DFT results

Q: What does DD-PBE0 on HSE06 geometries give for an O–Al defect pair (O_i–Al_Si) in diamond cubic silicon (charge 0, spin 1/2, about Cs symmetry, nucleus: Si with 3 Si at 2.31 to 2.34 Å and 1 Al at 2.55 Å, with the most spin) (remark: this charge is never the stable one; probably depends on the cell's size; sensitive to the k-mesh)?
A: The net spin on the atom (in its Voronoi cell) is 0.208 electrons.

Task: estimate the ωB97M-V/SMD//B3LYP-D4 result for the aqueous cleavage of the Si-Si bond of Si(SiH3)(OH)2-SiH3 (a cluster model of silicon) by HF2⁻ with NH4⁺ (3 further explicit waters, etchant at 1 mol/L, its parts already together, associative path) (remark: this method missed its lab check).
Answer: Gibbs energy of the reactant complex relative to the separated reactants (25 °C) 12.3 kJ/mol, Gibbs energy of the first transition state relative to the separated reactants (Si-F forms, 25 °C) 51.4 kJ/mol, Gibbs energy of the intermediate relative to the separated reactants (adduct, 25 °C) 34.5 kJ/mol, Gibbs energy of the second transition state relative to the separated reactants (Si-Si breaks and H transfer, 25 °C) 53.9 kJ/mol and Gibbs energy of the product complex relative to the separated reactants (25 °C) -110.2 kJ/mol

Task: estimate the LDA result for the polar o-phase of HfO2 (Pca2₁) (clamped to the polar phase's (111) plane at +2% biaxial strain, in its own lowest orientation) (remark: not checked against measurements).
Answer: shortest edge of the pseudocubic cell 5.018 Å, middle edge of the pseudocubic cell 5.029 Å and longest edge of the pseudocubic cell 5.229 Å

Task: estimate the PBEsol result for the BCC Ta(110) to CsCl-type NiAl(110) contact (listed from the bottom up, matched at 6:4 surface cells, each crystal's close-packed rows turned from the last one's by 16°) (remark: the same calculation in r2SCAN missed its lab check; an idealized interface).
Answer: work of adhesion (between the lower Ta and the upper NiAl) 3.91 J/m²